Relaxed structures from a DFT study of the reaction O-SnMe(NMe2)2* + H2O → O-SnMe(NMe2)(OH)* + HNMe2 (co-reactant's ligand exchange; following O-H* + SnMe(NMe2)3 → O-SnMe(NMe2)2* + HNMe2; the grafted Sn is bonded to one O and one OH of the surface) on hydroxylated wurtzite ZnO(0001), with 5.6 bridging OH per nm²

They can include metastable forms and reference structures, such as a clean host or a free molecule. Learned potentials proposed many of the starting structures, and made any amorphous part.

A slab (C5H28N2O55SnZn48), relaxed in r2SCAN+rVV10 with the first 54 atoms held:
139
Lattice="11.174 0 0 -5.587 9.677 0 0 0 30" pbc="T T F"
H 0.863 1.576 6
H 6.45 1.576 6
H 0.863 4.802 6
H 6.45 4.802 6
H 0.863 8.027 6
H 6.45 8.027 6
O 0.86 1.577 6.964
O 6.447 1.577 6.964
O 3.672 3.197 6.997
O 9.259 3.197 6.997
O 0.86 4.803 6.964
O 6.447 4.803 6.964
O -1.915 6.423 6.997
O 3.672 6.423 6.997
O 0.86 8.028 6.964
O 6.447 8.029 6.964
O -1.915 9.648 6.997
O 3.672 9.648 6.997
Zn 4.475 1.585 7.592
Zn 10.062 1.585 7.592
Zn 1.898 3.19 7.626
Zn 7.486 3.19 7.626
Zn -1.112 4.81 7.592
Zn 4.475 4.81 7.592
Zn -3.688 6.416 7.626
Zn 1.898 6.416 7.626
Zn -1.112 8.036 7.592
Zn 4.475 8.036 7.592
Zn -3.688 9.642 7.626
Zn 1.898 9.642 7.626
O 4.606 1.587 9.586
O 10.193 1.587 9.586
O 1.752 3.179 9.559
O 7.339 3.179 9.559
O -0.981 4.812 9.586
O 4.606 4.812 9.586
O 1.752 6.405 9.559
O 7.339 6.405 9.559
O -0.981 8.038 9.586
O 4.606 8.038 9.586
O -3.836 9.63 9.559
O 1.752 9.63 9.559
Zn 3.638 3.2 10.166
Zn 9.225 3.2 10.166
Zn -1.949 6.425 10.166
Zn 3.638 6.425 10.166
Zn -1.949 9.651 10.166
Zn 3.638 9.651 10.166
Zn 0.864 1.565 10.272
Zn 6.451 1.565 10.272
Zn 0.864 4.791 10.272
Zn 6.451 4.79 10.272
Zn 0.864 8.016 10.272
Zn 6.451 8.016 10.272
O 3.621 3.147 12.126
O 9.222 3.184 12.138
O 3.563 6.392 12.128
O -2.002 6.46 12.13
O -1.986 9.612 12.125
O 9.188 0.006 12.153
O 0.866 1.584 12.23
O 6.469 1.596 12.248
O 0.891 4.808 12.228
O 6.471 4.8 12.21
O 0.898 8.035 12.245
O 6.416 8.003 12.194
Zn 4.554 1.529 12.739
Zn -1.037 4.839 12.669
Zn 4.559 4.79 12.672
Zn 4.518 8.021 12.683
Zn 10.156 1.588 12.814
Zn -1.008 8.034 12.78
Zn -3.82 9.602 12.848
Zn 1.81 3.19 12.882
Zn 7.413 3.222 12.909
Zn 7.35 6.425 12.919
Zn 1.791 9.655 12.947
Zn 1.773 6.418 12.971
O 4.524 4.725 14.592
O -1.045 4.927 14.581
O 4.411 7.972 14.597
O 4.538 1.419 14.688
O -0.95 8.047 14.721
O 10.2 1.611 14.8
O -3.905 9.536 14.787
O 1.866 3.191 14.887
O 7.489 3.291 14.901
O 7.284 6.446 14.884
O 7.378 0.057 14.97
O 1.748 6.379 15.015
Zn 3.772 3.1 15.331
Zn 3.69 6.324 15.332
Zn -1.99 6.478 15.327
Zn 0.909 1.55 15.401
Zn 6.371 1.726 15.364
Zn -1.781 3.307 15.405
Zn 0.719 4.738 15.436
Zn -2.018 9.537 15.432
Zn 3.726 9.629 15.384
Zn 6.188 8.007 15.534
Zn 6.272 4.827 15.55
Zn 0.789 8.071 15.606
O 5.396 3.089 16.634
O 5.207 6.266 16.716
O -0.432 3.861 16.862
O 5.005 9.217 16.908
O -1.505 6.549 17.196
O -2.327 9.358 17.303
O 1.242 1.297 17.403
H -0.014 3.19 17.416
H 0.503 0.631 17.492
H 2.073 0.704 17.484
H -1.226 5.676 17.512
H 4.692 8.544 17.521
H 5.313 2.935 17.581
H 2.517 9.519 17.63
H 6.541 0.69 17.712
H 5.113 6.081 17.655
N 0.804 8.258 17.657
H 2.555 7.055 17.81
H 1.021 6.176 17.963
C 1.505 9.487 18.056
C 1.532 7.108 18.215
Sn -1.242 8.29 18.531
H 3.958 1.682 18.598
H 1.597 9.57 19.143
H 1.619 7.173 19.309
H 5.506 2.094 19.413
C 4.524 1.579 19.527
H -2.663 6.342 19.706
N 4.661 0.194 19.865
C -1.772 6.861 20.055
H -0.976 6.126 20.18
H 3.986 2.136 20.311
H -1.971 7.358 21.001
C 5.371 0.01 21.103
H 6.38 0.466 21.093
H -0.088 8.626 21.331
H 4.837 0.466 21.952

A slab (C5H26N2O54SnZn48), relaxed in r2SCAN+rVV10 with the first 54 atoms held:
136
Lattice="11.174 0 0 -5.587 9.677 0 0 0 30" pbc="T T F"
H 0.863 1.576 6
H 6.45 1.576 6
H 0.863 4.802 6
H 6.45 4.802 6
H 0.863 8.027 6
H 6.45 8.027 6
O 0.86 1.577 6.964
O 6.447 1.577 6.964
O 3.672 3.197 6.997
O 9.259 3.197 6.997
O 0.86 4.803 6.964
O 6.447 4.803 6.964
O -1.915 6.423 6.997
O 3.672 6.423 6.997
O 0.86 8.028 6.964
O 6.447 8.029 6.964
O -1.915 9.648 6.997
O 3.672 9.648 6.997
Zn 4.475 1.585 7.592
Zn 10.062 1.585 7.592
Zn 1.898 3.19 7.626
Zn 7.486 3.19 7.626
Zn -1.112 4.81 7.592
Zn 4.475 4.81 7.592
Zn -3.688 6.416 7.626
Zn 1.898 6.416 7.626
Zn -1.112 8.036 7.592
Zn 4.475 8.036 7.592
Zn -3.688 9.642 7.626
Zn 1.898 9.642 7.626
O 4.606 1.587 9.586
O 10.193 1.587 9.586
O 1.752 3.179 9.559
O 7.339 3.179 9.559
O -0.981 4.812 9.586
O 4.606 4.812 9.586
O 1.752 6.405 9.559
O 7.339 6.405 9.559
O -0.981 8.038 9.586
O 4.606 8.038 9.586
O -3.836 9.63 9.559
O 1.752 9.63 9.559
Zn 3.638 3.2 10.166
Zn 9.225 3.2 10.166
Zn -1.949 6.425 10.166
Zn 3.638 6.425 10.166
Zn -1.949 9.651 10.166
Zn 3.638 9.651 10.166
Zn 0.864 1.565 10.272
Zn 6.451 1.565 10.272
Zn 0.864 4.791 10.272
Zn 6.451 4.79 10.272
Zn 0.864 8.016 10.272
Zn 6.451 8.016 10.272
O 3.61 3.177 12.108
O 9.186 3.22 12.135
O -1.984 6.447 12.143
O 3.595 6.409 12.138
O -2.009 9.601 12.125
O 3.572 9.64 12.14
O 0.87 1.554 12.216
O 6.497 1.597 12.226
O 0.892 4.776 12.238
O 6.466 4.815 12.225
O 0.886 8.029 12.25
O 6.436 8.047 12.209
Zn 4.561 1.544 12.637
Zn 10.134 1.582 12.679
Zn -1.026 4.832 12.697
Zn 4.553 4.787 12.697
Zn 4.548 8.033 12.735
Zn -1.017 8.046 12.791
Zn 1.815 3.136 12.898
Zn 7.38 3.218 12.938
Zn 1.787 6.404 12.928
Zn 7.354 6.457 12.899
Zn -3.813 9.626 12.961
Zn 1.77 9.656 12.962
O 4.566 1.474 14.531
O 10.075 1.615 14.604
O 4.53 4.717 14.63
O -1.004 4.885 14.65
O -0.966 8.027 14.745
O 4.494 8.012 14.665
O 1.872 3.061 14.887
O 1.796 6.317 14.949
O 7.334 6.504 14.87
O -3.838 9.63 14.93
O 7.333 0.031 15.001
O 7.405 3.302 14.963
Zn -1.847 3.251 15.327
Zn 0.806 4.633 15.342
Zn 3.737 6.358 15.313
Zn -1.95 6.455 15.287
Zn 3.677 9.659 15.32
Zn 3.774 3.066 15.36
Zn 6.305 4.904 15.447
Zn -1.944 9.664 15.41
Zn 6.272 1.68 15.478
Zn 0.657 1.529 15.552
Zn 0.814 8.01 15.566
Zn 6.271 8.075 15.73
O -0.215 3.23 16.638
O 5.328 6.314 16.688
O 5.175 9.671 16.679
O 5.187 2.841 16.785
O 4.526 0.186 17.115
H 4.88 2.101 17.341
O -1.791 6.425 17.321
H 10.671 0.015 17.634
H -0.296 3.303 17.593
H 0.495 5.62 17.614
H 2.21 6.118 17.649
H 5.204 6.151 17.627
H -2.711 6.276 17.571
N 0.793 7.704 17.58
H 2.749 8.508 17.805
H 7.004 0.011 17.911
H 2.301 0.945 18.003
C 1.195 6.365 18
Sn -1.302 8.273 18.215
C 1.723 8.673 18.173
N -3.462 8.543 18.282
C 1.905 0.236 18.732
H 0.836 0.444 18.881
H 7.187 6.602 18.964
H 1.207 6.269 19.096
H 5.92 7.817 19.128
C -4.165 7.657 19.195
H 1.757 8.588 19.268
H 2.384 0.454 19.706
H -3.896 7.805 20.257
C -0.856 8.261 20.333
H -0.207 7.424 20.584
H -0.348 9.191 20.587
H -1.775 8.191 20.91

A slab (C3H21NO55SnZn48), relaxed in r2SCAN+rVV10 with the first 54 atoms held:
129
Lattice="11.174 0 0 -5.587 9.677 0 0 0 30" pbc="T T F"
H 0.863 1.576 6
H 6.45 1.576 6
H 0.863 4.802 6
H 6.45 4.801 6
H 0.863 8.027 6
H 6.45 8.027 6
O 0.86 1.577 6.964
O 6.447 1.577 6.964
O 3.672 3.197 6.997
O 9.259 3.197 6.997
O 0.86 4.803 6.964
O 6.447 4.803 6.964
O -1.915 6.423 6.997
O 3.672 6.423 6.997
O 0.86 8.028 6.964
O 6.447 8.029 6.964
O -1.915 9.648 6.997
O 3.672 9.649 6.997
Zn 4.475 1.585 7.592
Zn 10.062 1.585 7.592
Zn 1.898 3.19 7.625
Zn 7.486 3.19 7.625
Zn -1.112 4.81 7.592
Zn 4.475 4.81 7.592
Zn -3.689 6.416 7.625
Zn 1.899 6.416 7.625
Zn -1.112 8.036 7.592
Zn 4.475 8.036 7.592
Zn -3.689 9.642 7.625
Zn 1.898 9.642 7.625
O 4.606 1.587 9.586
O 10.193 1.587 9.586
O 1.751 3.179 9.559
O 7.339 3.179 9.559
O -0.981 4.812 9.586
O 4.606 4.812 9.586
O 1.752 6.405 9.559
O 7.339 6.405 9.559
O -0.981 8.038 9.586
O 4.606 8.038 9.586
O -3.836 9.63 9.559
O 1.751 9.63 9.559
Zn 3.638 3.2 10.166
Zn 9.225 3.2 10.166
Zn -1.949 6.425 10.166
Zn 3.638 6.425 10.166
Zn -1.949 9.651 10.166
Zn 3.638 9.651 10.166
Zn 0.864 1.565 10.272
Zn 6.451 1.565 10.272
Zn 0.864 4.791 10.272
Zn 6.451 4.79 10.272
Zn 0.864 8.016 10.272
Zn 6.451 8.016 10.272
O 3.592 3.176 12.114
O 9.185 3.226 12.119
O -1.977 6.465 12.13
O -1.998 9.603 12.119
O 0.867 1.57 12.215
O 6.509 1.58 12.228
O 0.924 4.783 12.236
O 6.44 4.786 12.213
O 3.595 6.441 12.167
O 6.408 8.016 12.203
O 3.594 9.634 12.159
O 0.89 8.029 12.268
Zn 4.569 1.554 12.618
Zn -1.007 4.836 12.637
Zn 10.128 1.595 12.686
Zn 4.53 4.796 12.7
Zn 7.351 6.422 12.845
Zn 4.549 8.043 12.834
Zn -1.012 8.053 12.807
Zn 1.806 3.142 12.937
Zn 7.388 3.213 12.927
Zn -3.825 9.607 12.88
Zn 1.787 6.405 12.971
Zn 1.795 9.649 12.982
O 4.582 1.482 14.514
O 10.089 1.697 14.606
O 4.472 4.72 14.63
O -0.973 4.923 14.556
O 7.343 6.387 14.795
O -0.991 8.064 14.778
O 4.544 8.064 14.801
O -3.885 9.559 14.825
O 7.417 3.298 14.94
O 7.386 0.035 15.031
O 1.827 3.047 14.956
O 1.781 6.344 15.025
Zn -1.948 6.435 15.219
Zn 3.581 0.037 15.342
Zn -1.831 3.33 15.344
Zn 9.347 0.068 15.424
Zn 6.313 1.689 15.434
Zn 3.767 3.054 15.377
Zn 0.763 4.647 15.428
Zn 6.267 4.839 15.445
Zn 3.73 6.374 15.382
Zn 0.701 1.458 15.458
Zn 0.808 8.042 15.588
Zn 6.398 7.919 15.687
O 5.306 6.188 16.681
O 5.219 2.764 16.772
O -0.416 3.596 16.791
O 10.785 0.408 16.862
O 3.987 0.338 17.201
H 4.818 2.047 17.303
O -1.895 6.326 17.263
H 10.524 1.062 17.52
H -0.763 4.188 17.468
H -2.821 6.135 17.47
O -3.788 8.157 17.506
H 5.316 6.18 17.642
N 0.499 7.966 17.618
H -4.237 8.981 17.748
H 0.515 5.859 17.762
H 6.407 0.359 17.869
H 2.1 6.621 17.999
Sn -1.697 8.273 18.035
H 2.297 9.043 17.993
C 1.023 6.722 18.192
C 1.225 9.09 18.231
H 0.884 6.688 19.282
H 1.138 9.077 19.327
C -1.822 8.063 20.16
H -1.971 7.012 20.403
H -2.674 8.639 20.516
H -0.915 8.423 20.643

A slab (C3H21NO55SnZn48), relaxed in r2SCAN+rVV10 with the first 54 atoms held:
129
Lattice="11.174 0 0 -5.587 9.677 0 0 0 30" pbc="T T F"
H 0.863 1.576 6
H 6.45 1.576 6
H 0.863 4.802 6
H 6.45 4.801 6
H 0.863 8.027 6
H 6.45 8.027 6
O 0.86 1.577 6.964
O 6.447 1.577 6.964
O 3.672 3.197 6.997
O 9.259 3.197 6.997
O 0.86 4.803 6.964
O 6.447 4.803 6.964
O -1.915 6.423 6.997
O 3.672 6.423 6.997
O 0.86 8.028 6.964
O 6.447 8.029 6.964
O -1.915 9.648 6.997
O 3.672 9.649 6.997
Zn 4.475 1.585 7.592
Zn 10.062 1.585 7.592
Zn 1.898 3.19 7.625
Zn 7.486 3.19 7.625
Zn -1.112 4.81 7.592
Zn 4.475 4.81 7.592
Zn -3.689 6.416 7.625
Zn 1.899 6.416 7.625
Zn -1.112 8.036 7.592
Zn 4.475 8.036 7.592
Zn -3.689 9.642 7.625
Zn 1.898 9.642 7.625
O 4.606 1.587 9.586
O 10.193 1.587 9.586
O 1.751 3.179 9.559
O 7.339 3.179 9.559
O -0.981 4.812 9.586
O 4.606 4.812 9.586
O 1.752 6.405 9.559
O 7.339 6.405 9.559
O -0.981 8.038 9.586
O 4.606 8.038 9.586
O -3.836 9.63 9.559
O 1.751 9.63 9.559
Zn 3.638 3.2 10.166
Zn 9.225 3.2 10.166
Zn -1.949 6.425 10.166
Zn 3.638 6.425 10.166
Zn -1.949 9.651 10.166
Zn 3.638 9.651 10.166
Zn 0.864 1.565 10.272
Zn 6.451 1.565 10.272
Zn 0.864 4.791 10.272
Zn 6.451 4.79 10.272
Zn 0.864 8.016 10.272
Zn 6.451 8.016 10.272
O 3.593 3.171 12.118
O 9.193 3.229 12.114
O -1.998 6.46 12.135
O -1.979 9.616 12.119
O 0.86 1.586 12.206
O 6.517 1.574 12.23
O 0.928 4.795 12.236
O 6.428 4.776 12.203
O 3.59 6.448 12.163
O 6.412 8.005 12.212
O 3.598 9.628 12.162
O 0.884 8.024 12.271
Zn 4.584 1.563 12.633
Zn -1.002 4.84 12.634
Zn 10.124 1.595 12.688
Zn 4.525 4.804 12.71
Zn -1.019 8.043 12.801
Zn 4.547 8.035 12.842
Zn -3.821 9.622 12.825
Zn 1.803 3.153 12.932
Zn 7.393 3.222 12.921
Zn 7.331 6.389 12.867
Zn 1.795 6.411 12.993
Zn 1.798 9.637 12.979
O 4.621 1.504 14.545
O 10.094 1.69 14.607
O 4.434 4.741 14.623
O -0.962 4.937 14.554
O 7.286 6.327 14.829
O -1.03 8.056 14.77
O 4.564 8.063 14.821
O -3.87 9.612 14.765
O 7.449 3.3 14.905
O 7.393 0.009 15.038
O 1.819 3.059 14.954
O 1.778 6.37 15.047
Zn -1.987 6.416 15.211
Zn 3.594 0.053 15.324
Zn 3.752 3.066 15.343
Zn -1.821 3.337 15.33
Zn 9.355 0.069 15.436
Zn 6.379 1.691 15.393
Zn 0.77 4.671 15.437
Zn 0.704 1.477 15.469
Zn 3.735 6.379 15.463
Zn 6.449 7.977 15.505
Zn 6.185 4.779 15.601
Zn 0.765 8.036 15.603
O 5.381 2.991 16.627
O -0.406 3.598 16.782
O 10.783 0.444 16.881
O 5.082 5.964 16.876
O 3.756 0.345 17.203
O -2.002 6.315 17.25
H -2.925 6.085 17.43
H 5.483 6.646 17.429
O -4.005 8.078 17.427
H -0.65 1.132 17.506
H -0.75 4.163 17.484
H 5.183 2.841 17.556
N 0.34 8.018 17.619
H -4.474 8.901 17.655
H 6.142 0.424 17.834
H 0.428 5.918 17.812
Sn -1.886 8.27 18.004
H 2.081 9.183 18.014
H 1.977 6.739 18.087
C 0.892 6.807 18.241
C 1.002 9.185 18.225
H 0.715 6.791 19.326
H 0.889 9.191 19.32
C -2.047 8.042 20.125
H -2.08 6.981 20.368
H -2.969 8.517 20.456
H -1.2 8.505 20.627

A slab (C3H21NO55SnZn48), relaxed in r2SCAN+rVV10 with the first 54 atoms held:
129
Lattice="11.174 0 0 -5.587 9.677 0 0 0 30" pbc="T T F"
H 0.863 1.576 6
H 6.45 1.576 6
H 0.863 4.802 6
H 6.45 4.802 6
H 0.863 8.027 6
H 6.45 8.027 6
O 0.86 1.577 6.964
O 6.447 1.577 6.964
O 3.672 3.197 6.997
O 9.259 3.197 6.997
O 0.86 4.803 6.964
O 6.447 4.803 6.964
O -1.915 6.423 6.997
O 3.672 6.423 6.997
O 0.86 8.028 6.964
O 6.447 8.029 6.964
O -1.915 9.648 6.997
O 3.672 9.648 6.997
Zn 4.475 1.585 7.592
Zn 10.062 1.585 7.592
Zn 1.898 3.19 7.626
Zn 7.486 3.19 7.626
Zn -1.112 4.81 7.592
Zn 4.475 4.81 7.592
Zn -3.688 6.416 7.626
Zn 1.898 6.416 7.626
Zn -1.112 8.036 7.592
Zn 4.475 8.036 7.592
Zn -3.688 9.642 7.626
Zn 1.898 9.642 7.626
O 4.606 1.587 9.586
O 10.193 1.587 9.586
O 1.752 3.179 9.559
O 7.339 3.179 9.559
O -0.981 4.812 9.586
O 4.606 4.812 9.586
O 1.752 6.405 9.559
O 7.339 6.405 9.559
O -0.981 8.038 9.586
O 4.606 8.038 9.586
O -3.836 9.63 9.559
O 1.752 9.63 9.559
Zn 3.638 3.2 10.166
Zn 9.225 3.2 10.166
Zn -1.949 6.425 10.166
Zn 3.638 6.425 10.166
Zn -1.949 9.651 10.166
Zn 3.638 9.651 10.166
Zn 0.864 1.565 10.272
Zn 6.451 1.565 10.272
Zn 0.864 4.791 10.272
Zn 6.451 4.79 10.272
Zn 0.864 8.016 10.272
Zn 6.451 8.016 10.272
O 3.592 3.175 12.113
O 9.185 3.226 12.118
O -1.978 6.464 12.13
O -1.999 9.603 12.118
O 0.866 1.57 12.214
O 6.51 1.581 12.227
O 0.924 4.783 12.235
O 6.44 4.787 12.213
O 3.594 6.441 12.166
O 6.409 8.016 12.203
O 3.593 9.634 12.158
O 0.889 8.029 12.267
Zn 4.569 1.553 12.617
Zn -1.007 4.836 12.638
Zn 10.128 1.594 12.685
Zn 4.53 4.796 12.698
Zn 7.351 6.422 12.847
Zn 4.55 8.043 12.834
Zn -1.013 8.053 12.807
Zn 1.806 3.142 12.936
Zn 7.387 3.214 12.926
Zn -3.826 9.607 12.882
Zn 1.787 6.406 12.97
Zn 1.794 9.649 12.981
O 4.582 1.481 14.513
O 10.088 1.695 14.606
O 4.472 4.719 14.628
O -0.974 4.922 14.559
O 7.342 6.388 14.797
O -0.992 8.063 14.778
O 4.545 8.063 14.8
O -3.886 9.562 14.827
O 7.417 3.298 14.939
O 7.386 0.035 15.03
O 1.828 3.047 14.954
O 1.781 6.344 15.023
Zn -1.949 6.435 15.222
Zn 3.58 0.038 15.342
Zn -1.832 3.329 15.343
Zn 9.346 0.066 15.423
Zn 6.313 1.69 15.434
Zn 3.767 3.054 15.376
Zn 0.765 4.646 15.425
Zn 6.266 4.838 15.446
Zn 3.73 6.373 15.38
Zn 0.699 1.461 15.461
Zn 0.807 8.042 15.586
Zn 6.397 7.92 15.69
O 5.304 6.187 16.681
O 5.219 2.767 16.77
O -0.406 3.581 16.784
O 10.784 0.401 16.86
O 3.993 0.34 17.199
H 4.82 2.048 17.3
O -1.896 6.328 17.266
H 10.523 1.047 17.526
H -0.742 4.152 17.484
H -2.822 6.138 17.474
O -3.785 8.16 17.506
H 5.303 6.167 17.642
N 0.5 7.963 17.617
H -4.236 8.983 17.749
H 0.51 5.856 17.753
H 6.414 0.355 17.872
H 2.099 6.613 17.989
Sn -1.696 8.275 18.036
H 2.3 9.033 18.001
C 1.022 6.716 18.185
C 1.226 9.084 18.235
H 0.886 6.677 19.275
H 1.134 9.07 19.331
C -1.828 8.086 20.162
H -2.272 7.12 20.401
H -2.467 8.88 20.544
H -0.845 8.158 20.626

A slab (C3H21NO55SnZn48), relaxed in r2SCAN+rVV10 with the first 54 atoms held:
129
Lattice="11.174 0 0 -5.587 9.677 0 0 0 30" pbc="T T F"
H 0.863 1.576 6
H 6.45 1.576 6
H 0.863 4.802 6
H 6.45 4.802 6
H 0.863 8.027 6
H 6.45 8.027 6
O 0.86 1.577 6.964
O 6.447 1.577 6.964
O 3.672 3.197 6.997
O 9.259 3.197 6.997
O 0.86 4.803 6.964
O 6.447 4.803 6.964
O -1.915 6.423 6.997
O 3.672 6.423 6.997
O 0.86 8.028 6.964
O 6.447 8.029 6.964
O -1.915 9.648 6.997
O 3.672 9.648 6.997
Zn 4.475 1.585 7.592
Zn 10.062 1.585 7.592
Zn 1.898 3.19 7.626
Zn 7.486 3.19 7.626
Zn -1.112 4.81 7.592
Zn 4.475 4.81 7.592
Zn -3.688 6.416 7.626
Zn 1.898 6.416 7.626
Zn -1.112 8.036 7.592
Zn 4.475 8.036 7.592
Zn -3.688 9.642 7.626
Zn 1.898 9.642 7.626
O 4.606 1.587 9.586
O 10.193 1.587 9.586
O 1.752 3.179 9.559
O 7.339 3.179 9.559
O -0.981 4.812 9.586
O 4.606 4.812 9.586
O 1.752 6.405 9.559
O 7.339 6.405 9.559
O -0.981 8.038 9.586
O 4.606 8.038 9.586
O -3.836 9.63 9.559
O 1.752 9.63 9.559
Zn 3.638 3.2 10.166
Zn 9.225 3.2 10.166
Zn -1.949 6.425 10.166
Zn 3.638 6.425 10.166
Zn -1.949 9.651 10.166
Zn 3.638 9.651 10.166
Zn 0.864 1.565 10.272
Zn 6.451 1.565 10.272
Zn 0.864 4.791 10.272
Zn 6.451 4.79 10.272
Zn 0.864 8.016 10.272
Zn 6.451 8.016 10.272
O 9.2 3.214 12.121
O -1.976 6.421 12.147
O 3.617 6.396 12.122
O -1.981 9.588 12.146
O 3.582 9.653 12.119
O 0.895 1.587 12.219
O 6.437 1.616 12.246
O 3.59 3.132 12.153
O 0.899 4.791 12.237
O 6.45 4.808 12.205
O 0.881 8.045 12.24
O 6.448 8.071 12.202
Zn 10.158 1.587 12.671
Zn -1.011 4.81 12.737
Zn 4.547 4.76 12.693
Zn 4.55 8.036 12.678
Zn 4.527 1.514 12.778
Zn -1.019 8.013 12.821
Zn 7.367 0.003 12.896
Zn 7.398 3.232 12.898
Zn 1.805 6.422 12.887
Zn 7.342 6.444 12.85
Zn 1.785 3.174 12.977
Zn -3.794 9.654 12.955
O 10.108 1.583 14.581
O 4.512 4.686 14.624
O 4.477 8.026 14.603
O 4.504 1.37 14.741
O -0.983 4.806 14.683
O 7.259 6.478 14.798
O -0.933 7.902 14.78
O 7.372 0.112 14.91
O 7.438 3.31 14.892
O 1.877 6.442 14.878
O -3.837 9.672 14.914
O 1.786 3.178 15.012
Zn -2.034 6.332 15.266
Zn 3.786 6.359 15.289
Zn 3.709 9.663 15.296
Zn 6.327 1.748 15.364
Zn 3.712 3.064 15.362
Zn -1.843 3.193 15.39
Zn 6.281 4.846 15.537
Zn 0.826 4.868 15.47
Zn 0.913 8.081 15.451
Zn 6.25 8.084 15.517
Zn 0.639 1.569 15.6
Zn -1.976 9.459 15.584
O 5.343 3.082 16.672
O 5.351 6.356 16.685
O 5.242 9.593 16.692
O -0.525 2.938 16.881
O 0.22 5.582 17.281
O -2.398 6.037 17.259
H -3.228 6.516 17.388
O -1.859 8.844 17.38
H -0.282 4.767 17.483
N 1.063 8.24 17.497
H 5.722 0.441 17.638
H 7.517 0.499 17.562
H -0.83 2.41 17.625
H 5.277 2.933 17.619
H 5.155 6.253 17.62
H 3.17 8.07 17.632
H 5.193 9.501 17.648
H 2.271 6.53 17.722
Sn -0.844 7.284 17.994
C 2.262 7.579 18.016
C 1.058 9.63 17.956
H 6.698 0.014 19.054
H 2.306 7.627 19.114
C -0.863 7.001 20.114
H -1.748 6.427 20.386
H 0.027 6.453 20.419
H -0.893 7.966 20.617
